First-principles data

compound	space group	system	functional	remark	result
Cd$_3$Se$_2$S	No. 22	-	DFT-r2SCAN	-	volume per atom 27.7 Å³ per atom
Y$_4$TeSe$_2$	No. 166	neutral Se vacancy, 28-atom simulation cell, with respect to the elemental phases	MS0	doubtful: it includes the strain energy of another functional's geometry	ΔE$_f$ 4.18 eV